| Compound | Space group | Method | Remark | E_f [eV per atom] |
|---|---|---|---|---|
| orthorhombic Al6Co5 | #71 | PET-OMat-S (machine-learned potential) | - | -0.55 |
| FeSbTe | P21/c | r²SCAN | - | 0.01 |
| monoclinic CuNi3Co4 | #10 | MACE-MPA-0 (machine-learned potential) | - | 0.04 |
| Sc6ZnS2 | P-62c | PET-OMat-S (machine-learned potential) | - | -0.78 |
| tetragonal SnHg2S2Te | #139 | SCAN | doubtful: it includes the strain energy of another functional's geometry | -0.05 |
| GeTe5 | Cmcm | GGA-PBEsol | doubtful: it includes the strain energy of another functional's geometry | 0.17 |
| triclinic Cu2SrAsF8 | #2 | r²SCAN | - | -2.35 |
| orthorhombic Ta2MgS4 | #58 | SCAN | doubtful: it includes the strain energy of another functional's geometry | -1.38 |
| tetragonal ordered Hg0.5Mg0.5S0.75Te0.25 | #99 | PBEsol+D3(BJ) | doubtful: it includes the strain energy of another functional's geometry | -0.75 |
| cubic SrGeH6 | #225 | GGA-PBEsol | - | 0.08 |
| orthorhombic Sn4SrSe4S | #71 | r²SCAN | - | -0.79 |
| trigonal Al2Rh2Si | #164 | GGA-PBEsol | - | -0.82 |
| hexagonal HfSe | #194 | GGA-PBEsol | - | -1.20 |
| Ta4ZnPbC2 | P-6m2 | RPA@r²SCAN | - | -0.32 |
| tetragonal Sn2AuPdCu2 | #129 | GGA-PBEsol | - | -0.20 |
| rhombohedral TaLaCa2O6 | #148 | r²SCAN | - | -3.40 |